DFT results

[r²SCAN] rock-salt hafnium nitride: B_0 = 284 GPa; vs experimental value: bulk modulus = 306 GPa (rock salt)
[MACE-MPA-0 (machine-learned potential)] tetragonal aluminum arsenate (space group No. 82): B_0 = 22 GPa; vs experimental value: AlAsO4 (trigonal, P3121): bulk modulus = 36 GPa